WMo2STe2Se3 [#8] by BEEF-vdW → hole effective mass (harmonic mean over directions) 1.344 mₑ, mixing enthalpy with respect to Cm WMo2SSe5 and Cm WMo2STe5 2.103 meV/atom